Simulation summary

Q: What does r2SCAN+rVV10 give for the reaction Ga(C2H5)3(g) → Ga(C2H5)2* + C2H5* (dissociative adsorption; Ga(C2H5)2 goes to the As atom and C2H5 to the Al atom) at two bonded surface atoms (bare Al and bare As) on bare AlAs(110) surface (1.36 nm² surface cell)?
A: The QTAIM (Bader) charge of the reacting As atom at the transition state is -1.90 e, the QTAIM (Bader) charge of the reacting Al atom at the transition state is 2.17 e, the QTAIM (Bader) charge of the reacting Ga atom at the transition state is 1.18 e and the QTAIM (Bader) charge of the reacting C atom at the transition state is -0.75 e.